## lithium arsenide Li3As [P6_3/mmc, hexagonal]
r²SCAN results
shear modulus: 32 GPa
E: 75 GPa

## CaMg2F6 [P-31m]
HSE06 results
calculated direct band gap: 9.64 eV

## intermetallic Na6PdSn2 [R-3m, rhombohedral]
r²SCAN results
theoretical density: 3.23 g/cm3
formation energy with respect to competing phases: 41 meV atom⁻¹
atomisation energy per atom: 2.13 eV/atom
density of states at the Fermi level: 0.41 per eV per atom

## platinum germanide Pt2Ge3 [Pnma, orthorhombic]
r²SCAN results
mean formation energy of a set of vacancies: 1.51 eV

## potassium lithium sulfide KLiS [P4/nmm, tetragonal]
HSE06 results
calculated direct band gap: 4.19 eV

## Y3AlO6 [Cmc21], (110) surface
the study of adsorption in HSE06 (starting from r2SCAN's structures) results
E_ad of F using HSE06: 0.69 eV

## ZnNiSi2O6 [C2/c, monoclinic]
r2SCAN+U results
remark: without LO-TO splitting
ω_max(Γ): 1066 cm^-1

## osmium telluride Os3Te8 [R-3, rhombohedral]
r2SCAN+rVV10 results
heat of formation: -0.04 eV/atom

## bismuth manganese indium oxide Bi12MnIn3O28 [P1, triclinic]
r²SCAN results
shear modulus: 50 GPa
E: 130 GPa

## Tb3WO6(BO3) [P6_3, hexagonal]
r²SCAN results
electron polaron level depth (E_CBM − ε_pol): 1.38 eV
electron self-trapping energy: 0.55 eV

## intermetallic Hf3CuGa3(001) slab [Cmcm, orthorhombic]
r²SCAN results
surface energy σ: 1.76 J/m^2

## barium tungsten oxide BaW2O6 [C2/m, monoclinic]
r²SCAN results
hole polaron level depth (ε_pol − E_VBM): 1.51 eV
self-trapping energy E_ST of a hole: 0.70 eV